First-principles data

Within HSE06 on r2SCAN geometries, a Zn atom (bonded to 3 O; to 4 O without the defect; 2.53 Å from the defect) at an O vacancy with one H 2.8 Å away (charge -1; as H on metal; the missing O was bonded to 2 Ga and 2 Zn; the metals nearest to the vacant site are Ga at 1.5 Å, Ga at 1.6 Å, Zn at 2.5 Å, Zn at 2.8 Å and Ga at 3.6 Å) in InGaZnO4 (amorphous, low density, 5.24 g/cm³) (remark: such values missed their lab check; a learned potential made the glass; metals trap two of the electrons, and in HSE06 such forms are almost never as stable as charge +1) is found to have a ⁶⁷Zn quadrupole coupling C_Q (eQV_zz/h) of 53.9 MHz.
Cr on Ga's site in beta-Ga2O3 (C2/m) (octahedral Ga site, charge +1, 2 unpaired electrons, no free-carrier scattering, 1e20 defects/cm³, axes b < c < a) was studied in r2SCAN + T-matrix and Boltzmann transport (remark: this method missed its lab check on dopants that give free carriers; the defect's scattering is probably a little low; leaves out scattering by the defect's spin or reorientation; the change in the bonds probably reaches beyond the atoms calculated), where its lattice thermal conductivity along the a axis at 300 K equals 13.0 W/(m·K), its phonon thermal conductivity in the b direction at 300 K equals 20.5 W/(m·K) and its phonon thermal conductivity normal to the (001) plane at 300 K equals 16.9 W/(m·K).
the reaction O3* → O2* + O* on Ir(100) was studied in rev-vdW-DF2 (remark: this method missed its lab check; it probably has a faster way to split; no saddle, as the path falls straight to the products; a reactant or product has no intact minimum), where its highest energy on the proposed pathway, relative to the vapour-phase reactant equals -3.01 eV.
Mn on a Ni site at the Σ7 (321)[-111] symmetric tilt grain boundary of CsCl-structured NiAl (Ni substitutional site, 1.2 Å off the boundary plane, 1 solute/0.92 nm²) was studied in r²SCAN (remark: not checked against measurements), where its segregation energy from substitutional solution in the NiAl bulk (negative when the solute is bound) equals -0.41 eV.
Within PBEsol + Kubo-Greenwood, randomly placed Pt atoms on Ti sites in orthorhombic TiSi2 (Fddd, #70) (Ti-site fraction 36%, overall site fraction 11.9/100, no phonons, direction-averaged) (remark: many defects may have changed form on relaxing; a cell changed shape, which a film might not allow) is found to have a residual (zero-temperature) resistivity of 217 μΩ·cm and a residual resistivity per unit defect concentration of 18 μΩ cm per % of sites.
Within ωB97M-V//ωB97X-D3(BJ), the gas-phase dissociation AlMe2(iPr-amd)⁻ → AlMe(iPr-amd)⁻ + CH3 (iPr-amd: N,N'-diisopropylacetamidinato) (remark: not checked against measurements; the ion is at best metastable; a dipole-bound anion wouldn't show in this basis) is found to have an energy of dissociation at 0 K of 2.68 eV.
the reaction AlI3* → AlI2* + I* on Al-terminated γ-TiAl(110) precovered with 3.7 CH3CH(CH3)O per nm² (1.37 nm² of surface per periodic cell) was studied in rev-vdW-DF2 (remark: this method missed its lab check on clean surfaces' barriers; the surface itself rearranges; the layer rearranges into a higher form than its reference, and a lower one may exist; it may split as it lands; the saddle has no imaginary mode on a rigid slab; the search may have missed a lower arrangement of the layer; the barrier may be too low, as DFT didn't follow the whole path; an earlier saddle may be higher), where its intrinsic activation energy of the surface step, from the adsorbed reactant equals 0.24 eV.
Within rev-vdW-DF2, an ordered monolayer of the phosphonic acid C11H26NO3P (R-PO(OH)2 → RPO3H* + ½ H2, R = 11-aminoundecyl) on bare Rh(111) substrate (Γ = 3.22 molecules nm⁻², 1/cell) (remark: not checked against measurements) is found to have a grafting energy per molecule from the vapour onto the ungrafted surface (favourable when negative) of -2.40 eV, a reaction energy per unit area relative to the uncoated surface and gas-phase molecules (negative = favorable) of -7.7 eV/nm² and a surface work function prior to functionalisation of 5.46 eV.
Within r2SCAN on HSE06 geometries, a vanadium-on-Sn substitution in rutile SnO2 (P42/mnm, #136) (charge 0, spin 1/2, about D2h symmetry, nucleus: Sn with 6 O at 2.06 to 2.08 Å, 3.7 Å from the atom with the most spin, mean of 4 alike) (remark: the isotropic part lacks core polarization) is found to have a Fermi contact term of the ¹¹⁹Sn hyperfine interaction of -119 MHz and an axial component b of the tin-119 hyperfine tensor (A∥ = A_iso + 2b) of -3.23 MHz.
the reaction Pt(MeCp)(CH3)3(g) + 10 H2(g) → Pt(s) + 9 CH4(g) was studied in r2SCAN+rVV10//rev-vdW-DF2 (remark: this method missed its lab check, putting depositions too far uphill), where its electronic reaction energy ΔEr equals -10.79 eV, its Gibbs reaction energy at 200 °C, all gases at 1 bar each equals -8.47 eV, its Gibbs reaction energy at 300 °C, all gases at 1 bar each equals -8.28 eV and its Gibbs reaction energy at 400 °C, all gases at 1 bar each equals -8.05 eV.
An In atom (bonded to 6 O; 3.32 Å from the defect) at an O vacancy with one H 2.8 Å away (charge -1; as H on metal; the missing O was bonded to 3 Ga; the metals nearest to the vacant site are Ga at 1.5 Å, Ga at 1.7 Å, Ga at 2.2 Å, Ga at 3.2 Å and Ga at 3.3 Å) in amorphous In-Ga-O with In:Ga = 1:5 was studied in LAK on r2SCAN geometries (remark: such values missed their lab check, which had only other elements; a learned potential made the glass; metals trap two of the electrons, and in HSE06 such forms are almost never as stable as charge +1), where its C_Q (e²qQ/h) of ¹¹⁵In equals -149 MHz.
Within HSE06 on r2SCAN geometries, an O atom (bonded to 1 In and 2 Ga; 3.01 Å from the defect) at an O vacancy holding two H (charge +2; as one H on metal and a hydroxyl; the missing O was bonded to 1 In, 1 Ga and 1 Zn; nearest metals Ga at 2.0 Å, In at 2.2 Å, Zn at 2.2 Å, Ga at 3.2 Å and Ga at 3.8 Å) in amorphous In-Ga-Zn oxide (In:Ga:Zn = 1:4:1) (remark: such values missed their lab check; a learned potential made the glass) is found to have a nuclear quadrupole coupling constant C_Q of ¹⁷O of 5.37 MHz.